Simulation summary

- ScIrO₄ (P2₁/c): r²SCAN hole effective mass m_h* at 5° from [001] 3.1 m₀, hole effective mass along b 5.2 m₀, hole effective mass at 5° from the normal to the bc plane 9.1 m₀
- Mg₃Pt₃Ga₂ (P6₃/mcm): r²SCAN lightness (L*) 87, colour parameter a* 4, color parameter b* 7, chroma in the CIE L*a*b* colour space 8
- Mn3Sn3Te2O16 (Cm): r²SCAN+U minimum Te–O interatomic distance 1.91 Å, minimum Mn–O interatomic distance 1.93 Å, minimum Sn–O interatomic distance 1.98 Å
- LiSO3Br (C2/m): r²SCAN+rVV10 ⟨q_Bader⟩(Li) 0.92 e, ⟨q_Bader⟩(S) 3.45 e, ⟨q_Bader⟩(Br) -0.12 e, ⟨q_Bader⟩(O) -1.42 e
- HAs₂PO₆ (P2₁/c): r²SCAN with spin–orbit coupling SOC-induced valence-band spin splitting 0.00 meV, spin-splitting parameter α of the valence band 0.00 eV Å, conduction-band spin splitting Δ_c 0.00 meV, coefficient α of the linear-in-k spin splitting in the conduction band 0.00 eV Å
- Mg₆Pd₂Cu (P3̄m1): r²SCAN modulus of the copper nuclear quadrupole coupling e²Qq/h 4.45 MHz, highest-frequency Cu NQR line 2.23 MHz
- CaAl₂Sn₂ (P3̄m1): HSE06 calculated band-gap energy (incl. SOC) 0.00 eV
- C13H10ClN3OS (P-1): r²SCAN+rVV10 average volume of carbon atoms by Bader partitioning 9.6 Å3, average volume of hydrogen atoms by Bader partitioning 5.6 Å3, average volume of oxygen atoms by Bader partitioning 19.0 Å3, average volume of nitrogen atoms by Bader partitioning 13.5 Å3, average volume of sulfur atoms by Bader partitioning 30.7 Å3, average volume of chlorine atoms by Bader partitioning 29.7 Å3